Computed values

| Crystal | Case | Functional | Remark | Result |
|---|---|---|---|---|
| gaseous BMe2(NSi2H6) | name: (disilylamino)dimethylborane | ωB97M-V//ωB97X-D3(BJ) | not checked against measurements; the ion is at best metastable | adiabatic electron affinity EA_ad -0.86 eV; VDE (anion) 0.67 eV |
| gaseous NHEt | name: ethylaminyl radical | B2GP-PLYP-D3(BJ)//ωB97X-D3(BJ) | - | adiabatic electron affinity EA_ad 0.51 eV |